First-principles data

SrSnO3 in its perovskite form, epitaxial (001) film, -3% in-plane biaxial strain, I4/mcm symmetry / DFT (PBEsol) (remark: not checked against measurements; its symmetry isn't settled) / strain energy with respect to the stress-free structure: 101.7 meV per formula unit / average in-plane stress (tensile positive): -5.9 GPa
interstitial H in amorphous InGaZnO4, charge -1, with H bonded to In at 1.83 Å, Zn at 2.02 Å, In at 2.17 Å, and 2.31 Å from the nearest O / DFT (r2SCAN) (remark: a learned potential made the glass; this method's wavenumbers just missed their lab check) / maximum harmonic vibrational wavenumber of H: 1546 cm⁻¹ / net Bader charge of H: -0.48 e
SiCl2CH3 bound to the silicon-terminated (10-11) face of hexagonal-phase MoSi2 / rev-vdW-DF2 / minimum Si(ads)-Si(surf) bond distance: 2.37 Å / C-H bond length of the adsorbed species: 1.10 Å / C-Si bond length of the adsorbed species: 1.86 Å / longest intra-adsorbate Si-Cl bond length: 2.08 Å
ordered Hf0.5Zr0.5O2 (space group Pc, #7), C-C pair (C_O–C_O), polar orthorhombic phase, Hf and Zr in alternate (001) planes, charge 0, on the O site with 2 Hf at 2.12 to 2.24 Å and 2 Zr at 2.15 to 2.26 Å and the O site with 2 Hf at 2.13 to 2.25 Å and 2 Zr at 2.13 to 2.26 Å, atom: C with 1 C at 1.36 Å, 2 Zr at 2.19 to 2.23 Å and 2 Hf at 2.45 to 2.82 Å, part of the defect / r2SCAN ΔSCF (remark: such values missed their lab check) / C 1s XPS chemical shift vs. C on the O site (q = -2): 3.19 eV / C 1s initial-state CLS vs. C_O (q = -2): 3.02 eV / final-state component of the C 1s CLS (vs. C_O with q = -2): 0.17 eV